DFT results

Task: estimate the transition-state theory on r2SCAN+rVV10 result for tetrakis(dimethylamido)hafnium adsorbed on a full inhibitor layer of bis(dimethylamino)dimethylsilane (bound by SiMe2(NMe2)2 + H* → SiC4H12N* + C2H7N; 2.8 per nm²), less one molecule per cell, on wurtzite-structure (B4) CoO(0001) with 5.7 bridging OH per nm², standing in for the native oxide of cobalt (cell footprint 1.40 nm², gas pressure set to 10 Pa) (remark: not checked against measurements; with estimated vibrations).
Answer: log10 of the equilibrium fractional coverage by the intact molecule, ignoring reactions (250 °C) -8.2

Q: What does transition-state theory on r2SCAN+rVV10 give for Hf(NO3)4 adsorbed on a full inhibitor layer of butanethiol (bound by BuSH → C4H9S* + ½ H2; 6.1 per nm²), less one molecule per cell, on bare W(110) slab (cell footprint 1.48 nm², gas pressure set to 10 Pa) (remark: not checked against measurements; the adsorbed precursor is ionized, so this holds only at about one per cell; the reference layer relaxed to a lower form; with estimated vibrations)?
A: The log10 of the equilibrium fractional coverage by the intact molecule, ignoring reactions (250 °C) is -4.0.

Task: estimate the transition-state theory on optB88-vdW//r2SCAN+rVV10 result for Mo(CO)6 adsorbed on unpassivated (010)-oriented NiSi (Pnma axes, with b the smallest lattice constant) (cell footprint 1.13 nm², gas pressure set to 10 Pa) (remark: not checked against measurements; the slab has a lower form).
Answer: log10 of the equilibrium fractional coverage by the intact molecule, ignoring reactions (250 °C) -5.6

Task: estimate the transition-state theory on optB88-vdW//r2SCAN+rVV10 result for HfCl4 adsorbed on a full inhibitor layer of butyltrihydroxysilane (bound by Si(nBu)(OH)3 + OH* → SiC4H11O3* + H2O; 4.2 per nm²) on amorphous HfO2 with 6.7 OH per nm² (1.19 nm² cell, gas at 10 Pa) (remark: not checked against measurements; one patch of a glass that a learned potential made; the reference layer relaxed to a lower form; with estimated vibrations).
Answer: log10 of the equilibrium fractional coverage by the intact molecule, ignoring reactions (250 °C) -6.7

Q: What does transition-state theory on optB88-vdW//r2SCAN+rVV10 give for MoCl5 adsorbed on a full inhibitor layer of (dimethylamino)trimethylsilane (bound by SiMe3(NMe2) + H* → SiC3H9* + C2H7N; 2.3 per nm²), less one molecule per cell, on hydroxylated rutile-type SnO₂(110) with 4.7 μ1-OH and 4.7 μ2-OH per nm² (cell footprint 1.29 nm², gas pressure set to 10 Pa) (remark: not checked against measurements; sensitive to the slab's thickness; with estimated vibrations)?
A: The log10 of the equilibrium fractional coverage by the intact molecule, ignoring reactions (400 °C) is -2.7.

Task: estimate the transition-state theory on r2SCAN+rVV10 result for tricarbonyl(1,3-cyclohexadiene)ruthenium adsorbed on a full inhibitor layer of aniline (bound by aniline → C6H6N* + ½ H2; 5.4 per nm²) on bare Cu(111) slab (cell footprint 1.48 nm², gas pressure set to 10 Pa) (remark: not checked against measurements; with estimated vibrations).
Answer: log10 of the equilibrium fractional coverage by the intact molecule, ignoring reactions (250 °C) -10.6

Task: estimate the transition-state theory on rev-vdW-DF2//r2SCAN+rVV10 result for H2 adsorbed on amorphous TiO₂ with adsorbed O-Ru(C₆H₆)(chd·H)* (OH density 4.1 per nm²) from the addition of Ru(C₆H₆)(chd) to O-H* with no gas-phase byproduct (cell footprint 1.46 nm², gas pressure set to 10 Pa) (remark: not checked against measurements; one patch of a glass that a learned potential made).
Answer: log10 of the equilibrium fractional coverage by the intact molecule, ignoring reactions (250 °C) -7.7

Q: What does transition-state theory on r2SCAN+rVV10 give for H2 adsorbed on amorphous Ta₂O₅ at an OH density of 4.7 nm⁻², with the O-Ru(C₅H₅)* product of RuCp2 + O-H* → O-Ru(C₅H₅)* + CpH (cell footprint 1.27 nm², gas pressure set to 10 Pa) (remark: not checked against measurements; a bond of the adsorbed molecule is much longer than in the gas; one patch of a glass that a learned potential made; the reference surface relaxed to a lower form; the slab has a lower form)?
A: The log10 of the equilibrium fractional coverage by the intact molecule, ignoring reactions (250 °C) is -6.2.

Task: estimate the transition-state theory on r2SCAN+rVV10 result for H2 adsorbed on a full inhibitor layer of 2,2,6,6-tetramethyl-3,5-heptanedione (enol) (bound by Hthd → C11H19O2* + ½ H2; 1.9 per nm²) on bare Ru(0001) slab (cell footprint 1.57 nm², gas pressure set to 10 Pa) (remark: this method missed its lab check on layers' densities and losses).
Answer: log10 of the equilibrium fractional coverage by the intact molecule, ignoring reactions (250 °C) -4.4

Q: What does transition-state theory on optB88-vdW//r2SCAN+rVV10 give for MoCl5 adsorbed on a full inhibitor layer of octylphosphonic acid (bound by OctPO3H2 → PC8H18O3* + ½ H2; 5.9 per nm²), less one molecule per cell, on bare Mo(110) slab (cell footprint 1.54 nm², gas pressure set to 10 Pa) (remark: not checked against measurements; each molecule is taken to wait as the bound ion; the adsorbed precursor is ionized, so this holds only at about one per cell; the reference layer relaxed to a lower form; with estimated vibrations)?
A: The log10 of the equilibrium fractional coverage by the intact molecule, ignoring reactions (400 °C) is -1.5.

Task: estimate the transition-state theory on optB88-vdW//r2SCAN+rVV10 result for (tert-butylimido)tris(dimethylamido)tantalum adsorbed on a full inhibitor layer of (dimethylamino)trimethylsilane (bound by SiMe3(NMe2) + H* → SiC3H9* + C2H7N; 2.8 per nm²), less one molecule per cell, on amorphous SiO₂ surface bearing 4.1 OH groups per nm² (cell footprint 1.45 nm², gas pressure set to 10 Pa) (remark: not checked against measurements; one patch of a glass that a learned potential made; the slab has a lower form; with estimated vibrations).
Answer: log10 of the equilibrium fractional coverage by the intact molecule, ignoring reactions (250 °C) -6.5

Task: estimate the transition-state theory on ωB97M-V//r2SCAN+rVV10 result for H2 adsorbed on a full inhibitor layer of 1-octanethiol (bound by OctSH + OH* → C8H17S* + H2O; 4.5 per nm²) on amorphous Al₂O₃ surface bearing 7.2 OH groups per nm² (cell footprint 1.11 nm², gas pressure set to 10 Pa) (remark: r2SCAN+rVV10 missed its lab check on layers' densities and losses; one patch of a glass that a learned potential made; the slab has a lower form).
Answer: log10 of the equilibrium fractional coverage by the intact molecule, ignoring reactions (250 °C) -8.7

Task: estimate the transition-state theory on r2SCAN+rVV10 result for bis(acetylacetonato)dicarbonylruthenium adsorbed on a full inhibitor layer of butanethiol (bound by BuSH → C4H9S* + ½ H2; 5.6 per nm²), less one molecule per cell, on bare TiN(100) surface (cell footprint 1.78 nm², gas pressure set to 10 Pa) (remark: not checked against measurements; its electronic state is in doubt; the reference layer relaxed to a lower form; with estimated vibrations).
Answer: log10 of the equilibrium fractional coverage by the intact molecule, ignoring reactions (250 °C) -10.0

Q: What does transition-state theory on rev-vdW-DF2//r2SCAN+rVV10 give for H2O adsorbed on a full inhibitor layer of butylphosphonic acid (bound by BuPO3H2 + OH* → PC4H10O3* + H2O; 3.4 per nm²) on amorphous MoO₃ with an OH density of 4.1 nm⁻², as a model of native Mo oxide (cell footprint 1.46 nm², gas pressure set to 10 Pa) (remark: r2SCAN+rVV10 missed its lab check on layers' densities and losses; one patch of a glass that a learned potential made)?
A: The log10 of the equilibrium fractional coverage by the intact molecule, ignoring reactions (250 °C) is -7.7.

Task: estimate the transition-state theory on optB88-vdW//r2SCAN+rVV10 result for dicarbonyl(cyclopentadienyl)(ethyl)ruthenium adsorbed on disordered RuO₂ layer on Ru(0001), with 3.8 OH per nm² (a model of ruthenium's native oxide) (cell footprint 1.57 nm², gas pressure set to 10 Pa) (remark: not checked against measurements; its electronic state is in doubt; one patch of a glass that a learned potential made).
Answer: log10 of the equilibrium fractional coverage by the intact molecule, ignoring reactions (250 °C) -4.5

Task: estimate the transition-state theory on r2SCAN+rVV10 result for H2 adsorbed on amorphous Si3N4 with 4.3 NH2 and 4.3 NH per nm², carrying the product of N-H* + Ru(cymene)(chd) → N-Ru(cymene)(chd·H)* (cell footprint 1.16 nm², gas pressure set to 10 Pa) (remark: not checked against measurements; one patch of a glass that a learned potential made; the reference surface relaxed to a lower form; the slab has a lower form).
Answer: log10 of the equilibrium fractional coverage by the intact molecule, ignoring reactions (250 °C) -8.5

Task: estimate the transition-state theory on rev-vdW-DF2//r2SCAN+rVV10 result for H2 adsorbed on amorphous WO3 with 4.1 OH per nm² (a model of tungsten's native oxide), carrying the product of O-H* + Ru(cymene)(chd) → O-Ru(chd)(cymene·H)* (1.46 nm² cell, gas at 10 Pa) (remark: not checked against measurements; one patch of a glass that a learned potential made).
Answer: log10 of the equilibrium fractional coverage by the intact molecule, ignoring reactions (250 °C) -7.0

Task: estimate the transition-state theory on rev-vdW-DF2//r2SCAN+rVV10 result for (benzene)(1,3-cyclohexadiene)ruthenium adsorbed on hydroxylated monoclinic ZrO2(-111), with 4.5 bridging OH per nm² (1.33 nm² cell, gas at 10 Pa) (remark: not checked against measurements).
Answer: log10 of the equilibrium fractional coverage by the intact molecule, ignoring reactions (250 °C) -7.6

Task: estimate the transition-state theory on rev-vdW-DF2//r2SCAN+rVV10 result for bis(ethylcyclopentadienyl)ruthenium adsorbed on a full inhibitor layer of (dimethylamino)trimethylsilane (bound by SiMe3(NMe2) → SiC5H14N* + ½ H2; 2.0 per nm²), less one molecule per cell, on bare Rh(111) slab (cell footprint 0.99 nm², gas pressure set to 10 Pa) (remark: not checked against measurements; crowded by its periodic images; its electronic state is in doubt; r2SCAN+rVV10's magnetism here may be an artefact; with estimated vibrations).
Answer: log10 of the equilibrium fractional coverage by the intact molecule, ignoring reactions (250 °C) -6.0

Task: estimate the transition-state theory on optB88-vdW//r2SCAN+rVV10 result for aniline adsorbed on θ-TaN(0001) with 1 ML NH on the next-layer N sites (cell footprint 0.89 nm², gas pressure set to 10 Pa) (remark: not checked against measurements; a structure isn't fully relaxed; its electronic state is in doubt).
Answer: log10 of the equilibrium fractional coverage by the intact molecule, ignoring reactions (250 °C) -6.7

Q: What does transition-state theory on rev-vdW-DF2//r2SCAN+rVV10 give for HfCl4 adsorbed on a full inhibitor layer of butylphosphonic acid (bound by BuPO3H2 → PC4H10O3* + ½ H2; 4.8 per nm²) on bare Pt(111) slab (cell footprint 1.67 nm², gas pressure set to 10 Pa) (remark: not checked against measurements; with estimated vibrations)?
A: The log10 of the equilibrium fractional coverage by the intact molecule, ignoring reactions (250 °C) is -6.8.

Task: estimate the transition-state theory on rev-vdW-DF2//r2SCAN+rVV10 result for H2 adsorbed on Cu2O(100) with 5.6 bridging OH per nm² (a model of copper's native oxide), carrying the product of O-H* + CoCp2 → O-Co(C5H5)* + CpH (cell footprint 1.43 nm², gas pressure set to 10 Pa) (remark: not checked against measurements; a bond of the adsorbed molecule is much longer than in the gas; the precursor's own reaction is doubtful).
Answer: log10 of the equilibrium fractional coverage by the intact molecule, ignoring reactions (250 °C) -8.2

Q: What does transition-state theory on optB88-vdW//r2SCAN+rVV10 give for bis(ethylbenzene)molybdenum adsorbed on Si(100)-(2×1) with Cl-Si-Si-Cl surface dimers (one Cl per dimer atom) (cell footprint 1.18 nm², gas pressure set to 10 Pa) (remark: not checked against measurements; a structure isn't fully relaxed; an electron probably moves on adsorption)?
A: The log10 of the equilibrium fractional coverage by the intact molecule, ignoring reactions (250 °C) is -2.3.